Computed values

crystal  symmetry  case  theory  remark  result
otherwise H-covered Si(001)-2×1  -  reaction SiH3CH3(g) → SiH3* + CH3* (dissociative adsorption) at the two atoms of one dimer (bare Ge and bare Ge), 2.36 nm² cell  r2SCAN+rVV10  -  zero-point vibrational energy (ZPVE) correction to the barrier height, measured from the adsorbed state -0.01 eV; difference in zero-point energy between the transition state and the separated reactants 0.02 eV; ZPE shift of the initial-state adsorption energy (before reaction) 0.03 eV; change in the product's energy relative to the separated reactants on including ZPE 0.03 eV
bare (110) face of tungsten  -  MoCl5 adsorbed on a full inhibitor layer of acetic acid (bound by AcOH → C2H3O2* + ½ H2; 7.4 per nm²), lateral cell area: 1.48 nm²  r2SCAN+rVV10  the adsorbed precursor is ionized, so this holds only at about one per cell  shortest distance from the molecule's Mo to an inhibitor's C 3.39 Å; precursor Mo height above the top non-hydrogen atom of the undisturbed layer 3.3 Å; net Bader charge of the adsorbed molecule -0.81 e
AlN (wurtzite), Si content 6.25% of cation sites, compensating cation vacancies 2.08% of cation sites  -  (0001) layer biaxially strained by 0%, one quasi-random Al44Si3N48 structure, one polar domain  GGA-PBEsol  not checked against measurements  elastic modulus C11 367 GPa; elastic modulus C12 131 GPa; elastic modulus C13 103 GPa; elastic modulus C33 343 GPa; elastic modulus C44 108 GPa
gas-phase dissociative electron attachment e⁻ + AlMe(hfac) → AlMe + hfac⁻  -  hfac: hexafluoroacetylacetonato  B2GP-PLYP-D3(BJ)//ωB97X-D3(BJ)  not checked against measurements  Eth (thermochemical, 0 K) 1.24 eV
Al-substituted rutile TiO2 (16-f.u. supercell, 2 Al_Ti, 1 oxygen vacancy)  -  +2% biaxially strained (100) film, most stable arrangement identified, space group P1, axes as in ideal rutile, single-domain state at constant strain and 0 K  DFT-LDA  the same calculation in r2SCAN+rVV10 missed its lab check; the rutile cell can't hold a distortion that may lower it; the cell is polar, so this may be a frozen ferroelectric's response; undoped rutile TiO2 comes out much too soft  secant permittivity along the film normal between ±1 MV/cm 75.6; field-induced polarization perpendicular to the film at 1 MV/cm, for the stiffer field polarity 6.47 μC/cm²; out-of-plane energy storage density at 1 MV/cm (stiffer polarity) 3.21 J/cm³
amorphous In-Ga oxide (In:Ga = 1:1)  -  O atom (bonded to 1 In and 2 Ga at 1.85 to 2.09 Å) (the lower in coupling of 2 such), defect-free, quenched sample 4  LAK on r2SCAN geometries  such values missed their lab check; a learned potential made the glass  ¹⁷O quadrupole coupling C_Q (eQV_zz/h) 4.55 MHz
amorphous InGaZnO4 (cooled at 3 K/ps)  -  In atom (bonded to 5 O; 3.73 Å from the defect) at interstitial H (charge -1; as H on metal; nearest metals Zn at 1.6 Å, Zn at 1.8 Å, Ga at 3.0 Å, Zn at 3.4 Å and Zn at 3.4 Å)  r2SCAN meta-GGA  not checked against measurements; a learned potential made the glass; usually not the lowest form at this charge; includes a lasting rearrangement of the glass; without the cell's charged background, about 0.2 eV higher per unit of positive charge; with the core hole its sign may differ  initial-state contribution to the In 1s binding energy shift from the average over In atoms in the defect-free film 0.06 eV; In 1s binding energy shift without final-state effects, relative to the same atom in the absence of the defect 0.06 eV
gallium nitride  -  Sb-for-Ga substitution (SbGa), BTE-RTA at 300 K, neutral defect density of 1e20 cm^-3  HSE06 (partly with r2SCAN force constants) + T-matrix and Boltzmann transport  the same calculation in r2SCAN missed its lab check  frequency below which phonons carry 50% of the heat 1.8 THz; phonon MFP at 50% thermal conductivity accumulation 630 nm
AlMe3 adsorbed on fluorinated wurtzite ZnO(0001), with 5.6 bridging F per nm²  -  0.92 intact molecules per nm²  r2SCAN+rVV10  the slab has an unscreened polarization field; at best metastable, as a reacted form is lower in r2SCAN+rVV10; a bond of the surface opens  net QTAIM charge of the adsorbate 0.28 e; change in vacuum level on adsorption -0.23 eV
a-SiO2 (4.1 OH/nm²)  -  (dimethylamino)dimethyl(3,3,3-trifluoropropyl)silane adsorbed, lateral cell area: 1.45 nm²  transition-state theory on HSE06-D3(BJ)//r2SCAN+rVV10  not checked against measurements; one patch of a glass that a learned potential made; the slab has a lower form  Arrhenius activation energy of molecular desorption at 250 °C 1.15 eV; log10[k_des,mol (s⁻¹)] at 150 °C 5.8; log10[k_des,mol (s⁻¹)] at 250 °C 8.4; log10[k_des,mol (s⁻¹)] at 350 °C 10.2; log10[k_des,mol (s⁻¹)] at 450 °C 11.4
amorphous Al2O3 with 7.2 OH per nm²  -  SiHCl3 adsorbed, 1.11 nm² cell  transition-state theory on ωB97M-V//r2SCAN+rVV10  not checked against measurements; includes a surface proton's move; one patch of a glass that a learned potential made; the slab has a lower form  Arrhenius activation energy of molecular desorption at 250 °C 0.94 eV; log10[k_des,mol (s⁻¹)] at 150 °C 6.4; log10[k_des,mol (s⁻¹)] at 250 °C 8.6; log10[k_des,mol (s⁻¹)] at 350 °C 10.0; log10[k_des,mol (s⁻¹)] at 450 °C 11.0
gaseous SiEtF3  -  name: ethyltrifluorosilane  CCSD(T)//ωB97X-D3(BJ)  the ion is at best metastable; a dipole-bound anion wouldn't show in this basis  AEA -1.02 eV
gaseous 2,3-dimethyl-1,3-butadiene (dmbd)  -  C atom (bonded to 3 C; one of 2 alike), free molecule  PBEsol ΔSCF on r2SCAN+rVV10 geometries  -  C 1s binding energy (referenced to the vacuum level, calibrated to one measured line) 290.76 eV; C 1s XPS peak shift in binding energy, referenced to C with 4 bonded H neighbours in CH4 vapour -0.08 eV
gas-phase dissociative ionization e⁻ + SiCl3(dmp) → SiCl2(dmp) + Cl⁺ + 2 e⁻  -  dmp: 3-dimethylaminopropyl  r2SCAN-D4//ωB97X-D3(BJ)  not checked against measurements  Eth (thermochemical, 0 K) 17.38 eV
C2 adsorbed at the (011) face of PtSi with Si termination (axis convention b < a < c)  -  -  RPBE//rev-vdW-DF2  the same calculation in rev-vdW-DF2 missed its lab check  ΔE_form (ref. CH4(g) and H2(g)) 5.45 eV
amorphous In-Ga-Zn-O (In:Ga:Zn = 2:1:3)  -  In atom (bonded to 5 O; 2.61 Å from the defect) at an O vacancy holding two H (charge +2; as one H on metal and a hydroxyl; the missing O was bonded to 1 In and 3 Zn; nearest metals Zn at 1.7 Å, Zn at 2.2 Å, Zn at 2.2 Å, In at 2.5 Å and Zn at 3.0 Å)  r2SCAN meta-GGA  not checked against measurements; a learned potential made the glass; without the cell's charged background, about 0.2 eV higher per unit of positive charge; with the core hole its sign may differ  initial-state contribution to the In 1s binding energy shift from the average over In atoms in the defect-free film 0.11 eV; In 1s binding energy shift without final-state effects, relative to the same atom in the absence of the defect 0.80 eV
monoclinic (P21/c) Hf0.5Zr0.5O2 with La on 12.5% of the cation sites and compensating vacancies on 3.12% of the O sites  -  clamped to the polar phase's (111) plane at +2% biaxial strain, in its own lowest orientation, one quasi-random Hf14Zr14La4O62 cell  r2SCAN meta-GGA  not checked against measurements  ⟨ε^S⟩, static relative permittivity 21.7; static εzz at fixed strain, z along the film normal, the long axis at about 55° and the twofold axis at about 55° to z, and z within the obtuse angle 21.7; mean optical dielectric constant 4.73; minimum principal static dielectric constant (clamped, constant strain) 18.9; middle principal static relative permittivity at fixed strain 22.1; highest principal component of the static clamped-strain permittivity 24.0
bond scission of adsorbed N2H4 that gives NH2NH* and H* on nickel (111)  -  -  harmonic transition-state theory on optB88-vdW//rev-vdW-DF2  the same calculation in rev-vdW-DF2 missed its lab check on barriers  log10 k_fwd (s⁻¹) at 200 °C 5.5; log10 k_fwd (s⁻¹) at 300 °C 6.9; log10 k_fwd (s⁻¹) at 400 °C 7.9; log10 of the backward rate constant in site⁻¹ s⁻¹ at 300 °C and unit coverages 2.3; log10 γ at 300 °C, γ = reaction probability per gas-surface collision -0.1
Si30B8O72 glass (a borosilicate with cation ratio B:Si = 4:15)  -  reaction B-O + NH3 → B-NH2 + H-O of one molecule with one B-O bond, at one 1.37 Å bond picked for a low transition state, with the attacked B bonded to 3 O, and the leaving O to 1 B and 1 Si at an angle of 124° to the bond, at the transition state  r2SCAN+rVV10  the glass is a bond-switching model  magnitude of the imaginary frequency with all other glass atoms fixed 709 cm^-1; distance between the attacked B and the leaving O 2.14 Å; B–N_mol distance at the attacked B 1.53 Å; N–H distance (N from the molecule, H the transferred atom) 1.16 Å; r(leaving O···transferred H) 1.36 Å
a single Ru adatom on Mo(211)  -  -  r2SCAN+rVV10  the program warned about an electronic state; the slab's magnetism may be an artefact  shortest adatom–Mo bond length at the global-minimum site 2.39 Å; zad − z_top(clean) at the lowest-energy site 1.07 Å; QTAIM (Bader) charge at the minimum-energy site -0.71 e; absolute Hirshfeld spin moment of the adatom at its most stable site 0.05 μB
gas-phase reaction TaF2(OH)3 → TaF(OH)3 + F  -  -  ωB97M(2)//PBE0-D3(BJ)  -  DH_298 (bond dissociation enthalpy) 593.2 kJ mol⁻¹
gaseous Ru(OH)  -  name: hydroxoruthenium  B2GP-PLYP-D3(BJ)//ωB97X-D3(BJ)  not checked against measurements; a ground state's spin is unsure  AEA 0.99 eV
the reaction Ru(cymene)(tmm)(g) + 4 H2(g) → Ru(s) + 7 C2H4(g)  -  cymene: p-cymene, tmm: trimethylenemethane  ωB97M(2) with measured sublimation enthalpies  the same calculation in ωB97M-V missed its lab check  ΔHr at 298 K 2.70 eV
rutile-type TiO2 with 2 substitutional Sc on the Ti sublattice and 2 interstitial H per 8-formula-unit cell  -  lowest-energy configuration found, relaxed to zero stress, space group P1, parent rutile axes with a ≤ b  PBEsol on r2SCAN+rVV10 geometries  this method missed its lab check  ion-clamped dielectric constant in the a direction 5.83; ε^∞_bb 5.86; clamped-ion dielectric constant in the c direction 6.60
YIr2Si2  I4/mmm  -  TASK  not checked against measurements  total Fermi surface area, summed over both spins 17.7 Å⁻²; average Fermi velocity 7.50 ×10⁵ m/s; Fermi-level DOS per atom 0.329 states/(eV atom)
wurtzite-type AlN(0001) layer contacted on both sides by grounded CoAl(110) electrodes  -  single-domain film of 8 cation layers, abrupt interfaces, CsCl-type CoAl coherently strained to the film  RPBE on r2SCAN+rVV10 geometries  the same calculation in r2SCAN+rVV10 missed its lab check; includes any change in the interface's bonding  change in electron barrier height on polarisation reversal (pointing away from the electrode minus towards it) -0.50 eV
gas-phase dissociative ionization e⁻ + TeH(vinyl) → TeH + C2H3⁺ + 2 e⁻  -  -  B2GP-PLYP-D3(BJ)//ωB97X-D3(BJ)  not checked against measurements  Eth (thermochemical, 0 K) 11.15 eV
fluorosilicate glass (SiOF) with 7 atomic percent fluorine (model composition Si36F8O68)  -  reaction Si-F + NH3 → Si-NH2 + HF of one molecule with one Si-F bond, attack at a single representative 1.58 Å bond, on a four-coordinate Si with F at 1.58 Å and O at 1.60, 1.62 and 1.62 Å, departing F bound to 1 Si  PBE0-D3(BJ) on r2SCAN+rVV10 geometries  the glass is a bond-switching model  computed HOMO–LUMO gap at Γ of the initial molecule-free cell 8.41 eV; computed Eg(Γ) of the cell in the reactant complex 6.64 eV; computed E_LUMO − E_HOMO at Γ for the TS cell 7.98 eV; computed Eg(Γ) of the product cell 6.78 eV
Rh(CO) adsorbed on Rh(111) precovered with 9.9 AlCl per nm²  -  1.01 nm² cell  r2SCAN+rVV10//rev-vdW-DF2  the same calculation in rev-vdW-DF2 missed its lab check on clean surfaces; the surface itself rearranges; the layer rearranges into a higher form than its reference, and a lower one may exist; the slab's lower magnetic state isn't used  formation energy referenced to solid Rh and gas-phase CH4, H2O and H2 2.55 eV; ΔE_ads relative to the clean surface (positive = weaker adsorption) 0.34 eV
silicon  -  substitutional Ta atom (TaSi), defect density 1e20 cm-3, -1 charge state, 2 unpaired spins, electron-phonon scattering not included  r2SCAN + T-matrix and Boltzmann transport  this method missed its lab check on dopants that give free carriers; leaves out scattering by the defect's spin or reorientation  lattice thermal conductivity reduction at 300 K 68 %; thermal resistivity increment ΔW (300 K) 13 m K/kW
pristine Mo(110) compared to a-SiO2 with a surface OH density of 4.1 per nm²  -  initial uptake of bis(ethylbenzene)molybdenum after the inhibitor (dimethylamino)trimethylsilane (100 Pa; a layer with a one-molecule gap in each cell wherever it stays), partial pressure of the precursor: 10 Pa  transition-state theory on rev-vdW-DF2//r2SCAN+rVV10 (no better than guessing on published processes)  this method missed its lab check on sticking probabilities; first steps on ideal surfaces, not a film's selectivity; one patch of a glass that a learned potential made; the slab has a lower form; this approach missed its lab check on selectivity; uptake on Mo(110) may be too high; uptake on SiO2 is rough  orders of magnitude by which uptake on Mo(110) is faster than on SiO2 at 150 °C 27.8; orders of magnitude by which uptake on Mo(110) is faster than on SiO2 at 250 °C 23.6
binding of HF to [TiOF4]²⁻ in water to give [TiF5(OH)]²⁻  -  -  DLPNO-CCSD(T)/CBS//B3LYP-D4 plus ωB97M-V/SMD solvation with no outer waters  not checked against measurements, and ωB97M-V/SMD's mean absolute error on binding constants is 8.1 log units  logarithm of the equilibrium constant (log_10 K) at 25 °C 4.6